Computed values

Task: estimate the phonons alone in r²SCAN, at 300 K result for Li2PdH2 (space group I4/mmm, #139).
Answer: electron mean free path at room temperature 38.5 nm